B at a subsurface interstitial site of Si-terminated PtSi(011), b < a < c setting, B coverage 1.3 nm⁻², lowest-energy site ≤ 2.37 Å deep by rev-vdW-DF2 (remark: a host atom moved far off its site) => vibrational frequency of B in the fixed host (lowest of three modes) 512 cm⁻¹, vibrational frequency of B in the fixed host (middle of three modes) 547 cm⁻¹, vibrational frequency of B in the fixed host (highest of three modes) 663 cm⁻¹
the transition state for diffusion of B into the Al-terminated NiAl(100) surface, 1.5 B atoms/nm², between its most stable site up to 2.15 Å deep and that 2.15 to 4.3 Å deep by rev-vdW-DF2 (remark: run without spin, though it may be magnetic) => vibrational frequency of B in the fixed host (lower of two modes across the path) 597 cm⁻¹, vibrational frequency of B in the fixed host (higher of two modes across the path) 786 cm⁻¹
the transition state for diffusion of B into the Ni/Si-terminated NiSi(010) surface, axes b < a < c, 1.7 B atoms/nm², between its most stable site on the surface and that up to 2.15 Å deep by rev-vdW-DF2 => vibrational frequency of B in the fixed host (lower of two modes across the path) 337 cm⁻¹, vibrational frequency of B in the fixed host (higher of two modes across the path) 643 cm⁻¹
one additional B atom incorporated in an amorphous Al60Ti40 matrix, in one cell, at the highest saddle of the easiest endless path, with nearby atoms Ti 2.08, Al 2.10, Al 2.13, Ti 2.14, Ti 2.14 Å away by r²SCAN (remark: a learned potential made the glass; no mode is imaginary here, as the unstable one also moves the host) => vibrational frequency of B in the fixed host (lowest of three modes) 313 cm⁻¹, vibrational frequency of B in the fixed host (middle of three modes) 576 cm⁻¹, vibrational frequency of B in the fixed host (highest of three modes) 626 cm⁻¹